{"formula": "chalcopyrite AgGaTe2", "xc": "r2SCAN+rVV10", "B0 [GPa]": 49, "measured": "bulk modulus 35.7 GPa (chalcopyrite)"}
{"formula": "tetragonal La9Bi5O5", "sg": "P4/n", "xc": "r2SCAN+rVV10", "B0 [GPa]": 69}
{"formula": "Ba2LuO4", "sg": "I4/mmm", "xc": "r2SCAN", "B0 [GPa]": 97}
{"formula": "monoclinic CaHf15Si16", "sg": "Cm", "xc": "PBEsol", "B0 [GPa]": 151}